Simulation summary

formula & space group & case & functional & result \\
\hline
CsLuC2O6 & C2/c & -1% uniaxial strain along [100] & r²SCAN & unit cell dimension a 8.914 Å; unit cell dimension b 9.834 Å; unit cell dimension c 7.492 Å; crystal density 4.686 g/cm^3; mean nearest-neighbour (NN) spacing 1.549 Å; shortest center-to-vertex distance in the O coordination polyhedron 1.286 Å \\
titanium orthosilicate & Cmmm & under uniaxial strain of -2.25% in the [100] direction & PBE & unit cell dimension a 6.154 Å; unit cell dimension b 6.349 Å; unit cell dimension c 2.833 Å; crystal density 4.198 g/cm^3; mean nearest-neighbour (NN) spacing 1.822 Å; shortest center-to-vertex distance in the Ti coordination polyhedron 1.919 Å \\